First-principles data

- SrMnSi (P4/nmm): DFT (PBE) magnetisation μ0M in PBE 0.00 T
- rhombohedral Mn6Be7 (R-3m): DFT (PBE) magnetisation μ0M in PBE 0.00 T
- tetragonal Na4FeBi4As (I4/mmm): DFT (PBE) magnetisation μ0M in PBE 0.06 T
- monoclinic RbReF5 (C2/m): DFT (PBE) magnetisation μ0M in PBE 0.00 T
- Li3Mn2NiAs3 (P4/nmm): DFT (PBE) magnetisation μ0M in PBE 0.00 T
- MnP-type FeAs (Pnma): DFT (PBE) magnetisation μ0M in PBE 0.00 T